Computed values

AlNb2Ru3 (P4/mmm, #123) / PBEsol / elastic constant C33 367.0 GPa / elastic constant C44 90.96 GPa / Voigt-Reuss-Hill Poisson ratio ν_VRH 0.343 / speed of sound (longitudinal, polycrystalline) 6.069 km/s / shear sound speed (polycrystalline) 2.964 km/s / Debye temperature (elastic) 404.3 K
Mg2PbGeAs4 (I-4, #82) / PBEsol / elastic constant C33 65.35 GPa / elastic constant C44 29.79 GPa / Voigt-Reuss-Hill Poisson ratio ν_VRH 0.319 / speed of sound (longitudinal, polycrystalline) 4.012 km/s / shear sound speed (polycrystalline) 2.070 km/s / Debye temperature (elastic) 230.7 K
Sb2S2Se (R-3m, #166) / rVV10 / elastic constant C33 44.19 GPa / elastic constant C44 23.28 GPa / Voigt-Reuss-Hill Poisson ratio ν_VRH 0.255
Ca2PtGaN (P4/mmm, #123) / HSE06 / elastic constant C33 183.6 GPa / elastic constant C44 47.26 GPa / Voigt-Reuss-Hill Poisson ratio ν_VRH 0.304 / speed of sound (longitudinal, polycrystalline) 4.396 km/s / shear sound speed (polycrystalline) 2.334 km/s / Debye temperature (elastic) 290.7 K
Zn2SbBr (I-42d, #122) / PBEsol / elastic constant C33 53.10 GPa / elastic constant C44 15.62 GPa / Voigt-Reuss-Hill Poisson ratio ν_VRH 0.343
TiWSSe3 (P3m1, #156) / GFN1-xTB (tight binding) (remark: doubtful: it relaxed to a cell whose proportions differ from the given one's by over 8%) / elastic constant C33 89.11 GPa / elastic constant C44 18.67 GPa / Voigt-Reuss-Hill Poisson ratio ν_VRH 0.261
BaMgInSn2 (I-4m2, #119) / PBEsol / elastic constant C33 61.47 GPa / elastic constant C44 9.67 GPa / Voigt-Reuss-Hill Poisson ratio ν_VRH 0.344 / speed of sound (longitudinal, polycrystalline) 3.190 km/s / shear sound speed (polycrystalline) 1.554 km/s / Debye temperature (elastic) 168.5 K
BaSrZn4 (P6/mmm, #191) / PBEsol / elastic constant C33 40.91 GPa / elastic constant C44 5.97 GPa / direction-averaged ωp 4.664 eV / ωp (basal plane) 5.114 eV / c-axis Drude plasma frequency 3.601 eV / bulk resistivity × MFP, directional mean 13.18 10⁻¹⁶ Ω m²
LiCu2PSe4 (I-42m, #121) / PBEsol / elastic constant C33 71.35 GPa / elastic constant C44 28.81 GPa / Voigt-Reuss-Hill Poisson ratio ν_VRH 0.336 / speed of sound (longitudinal, polycrystalline) 4.167 km/s / shear sound speed (polycrystalline) 2.073 km/s / Debye temperature (elastic) 252.0 K
PbGaAlO4 (P4/nbm, #125) / B3LYP / elastic constant C33 272.5 GPa / elastic constant C44 15.29 GPa / Voigt-Reuss-Hill Poisson ratio ν_VRH 0.325 / speed of sound (longitudinal, polycrystalline) 4.258 km/s / shear sound speed (polycrystalline) 2.168 km/s / Debye temperature (elastic) 291.1 K
HfNiSi (P4/nmm, #129) / PBEsol / elastic constant C33 342.2 GPa / elastic constant C44 104.6 GPa / Voigt-Reuss-Hill Poisson ratio ν_VRH 0.260 / speed of sound (longitudinal, polycrystalline) 5.558 km/s / shear sound speed (polycrystalline) 3.167 km/s / Debye temperature (elastic) 430.1 K
In3AlO6 (P-6m2) / PBEsol / elastic constant C33 256.5 GPa / elastic constant C44 72.75 GPa / Voigt-Reuss-Hill Poisson ratio ν_VRH 0.341 / speed of sound (longitudinal, polycrystalline) 6.357 km/s / shear sound speed (polycrystalline) 3.125 km/s / Debye temperature (elastic) 454.3 K